α-molybdenum ditelluride, Au interstitial / HSE06 / r_min(Au–Te), charge state q = +1 2.53 Å / r_min(Au–Te), charge state q = -1 2.82 Å